Calculated properties

compound; space group; case; theory; result; measured
NiCuAl2; P-6m2; -; MACE-MPA-0 (machine-learned potential); "C44 71.92 GPa; Voigt-Reuss-Hill Poisson ratio ν_VRH 0.291; polycrystalline longitudinal elastic wave velocity v_l 5.908 km s⁻¹; polycrystalline shear wave velocity 3.207 km s⁻¹; Debye temperature Θ_D from the average sound velocity 454.1 K"; -
rutile VO2; P42/mnm; -0.75% biaxial strain in the (110) plane; r²SCAN; "unit-cell parameter a 4.529 Å; lattice constant c 2.809 Å; density ρ 4.780 g/cm3; avg. NN distance r_NN 1.903 Å; minimum distance from O to its nearest neighbors 1.899 Å; largest O–ligand distance in the first coordination shell 1.929 Å"; "unstrained VO2 (C4 (rutile type), P42/mnm): density = 4.65 g/cm³; unstrained VO2 (rutile, P42/mnm): a = 4.54 Å (X-ray diffraction)"